{"formula": "Li₂Ni₃(P₂O₇)₂", "sg": "P2₁/c", "xc": "r²SCAN+U", "electron density of states mass [m_e]": 31, "effective density of conduction states at 300 K [per cm³]": 4.3e+21, "distance to the next conduction band of its spin [eV]": 0.00, "hole mass [m_e]": 20, "hole density of states mass [m_e]": 14, "effective density of valence states at 300 K [per cm³]": 1.3e+21}
{"formula": "HoPdGa intermetallic", "sg": "Pnma", "xc": "r2SCAN", "electrons per atom (filled shells, Ho 5d)": 2.0, "band centre from the Fermi level (filled shells, Ho 5d) [eV]": -2.57, "electrons per atom (filled shells, Pd 4d)": 9.2, "band centre from the Fermi level (filled shells, Pd 4d) [eV]": -3.62, "electrons per atom (filled shells, Ga 4s)": 1.2, "band centre from the Fermi level (filled shells, Ga 4s) [eV]": -6.67}
{"formula": "lanthanum yttrium platinum germanide (LaYPt₂Ge₄)", "sg": "Immm", "xc": "r2SCAN", "unscreened plasma energy of free electrons [eV]": 3.48, "least unscreened plasma energy over polarisations [eV]": 2.50, "lowest plasmon [eV]": 15.59, "sunlight absorbed by an opaque piece [%]": 49, "daylight through a 10 nm film [%]": 25, "width of hyperbolic range [eV]": 0.00}
{"formula": "Ca₃Co(SeO₃)₄", "sg": "I4₁/a", "xc": "r²SCAN+U", "mean Bader basin volume (Ca) [Å³]": 12.1, "mean Bader basin volume (Co) [Å³]": 12.1, "mean Bader basin volume (Se) [Å³]": 18.3, "mean Bader basin volume (O) [Å³]": 16.6}
{"formula": "CrFe2Rh3", "sg": "Cmmm", "xc": "r2SCAN", "volume [Å³ per atom]": 13.6}
{"formula": "barium samarium palladium oxide (BaSm₂PdO₅)", "sg": "P4/mbm", "xc": "HSE06", "remark": "4f levels left out", "computed band gap [eV]": 4.03}
{"formula": "LaCu₂Zn intermetallic", "sg": "P6₃/mmc", "xc": "r2SCAN", "field gradient Vzz (La) [×10²¹ V/m²]": -4.97, "field gradient's asymmetry (La)": 0.00, "quadrupole coupling size (La) [MHz]": 24.7, "highest NQR line (La) [MHz]": 5.30, "field gradient Vzz (Cu) [×10²¹ V/m²]": 7.57, "field gradient's asymmetry (Cu)": 0.00}
{"formula": "MgSbAsO₆", "sg": "P-31c", "xc": "r2SCAN", "mean Bader charge (Mg) [e]": 1.79, "mean Bader charge (Sb) [e]": 3.07, "mean Bader charge (As) [e]": 2.87, "mean Bader charge (O) [e]": -1.29}